Calculated properties

Sr3N2 [C2/m]; GGA-PBEsol (remark: without LO-TO splitting); top optical phonon 465 cm⁻¹
AgIrSc2 [P4/mmm]; HSE (remark: without LO-TO splitting); top optical phonon 271 cm⁻¹
Pd2PtFe3 [Cmmm]; MACE-MPA-0 (machine-learned potential) (remark: without LO-TO splitting); top optical phonon 205 cm⁻¹
BiLi2Rb4Sb [Amm2], -1.5% axial strain in the [001] direction; PET-OMat-S (machine-learned potential) (remark: without LO-TO splitting); top optical phonon 414 cm⁻¹
AlCuPt2 [Pmmm]; GAM (remark: without LO-TO splitting); top optical phonon 313 cm⁻¹
CrNb6 [C2/m], +1% axial strain in the [100] direction; HSE (remark: without LO-TO splitting); top optical phonon 258 cm⁻¹
ordered AlP0.75Sb0.25 [P3m1]; GFN1-xTB (tight binding) (remark: without LO-TO splitting); top optical phonon 455 cm⁻¹
SbNS2Cl6 [Immm], at 2 GPa; r²SCAN+D3(BJ) (remark: without LO-TO splitting); top optical phonon 1557 cm⁻¹
Ti2Te [P6_3/mmc]; MACE-MPA-0 (machine-learned potential) (remark: without LO-TO splitting); top optical phonon 240 cm⁻¹
Hf2Ti2O [P4/mmm], on the lattice of Hf2Zr2O; HSE (remark: without LO-TO splitting); top optical phonon 400 cm⁻¹
Sn3Ge8Pb [P3m1]; DFT-LDA (remark: without LO-TO splitting); top optical phonon 264 cm⁻¹
half-Heusler RuZrTe, +2.4% axial strain in the [111] direction; N12 (remark: without LO-TO splitting); top optical phonon 222 cm⁻¹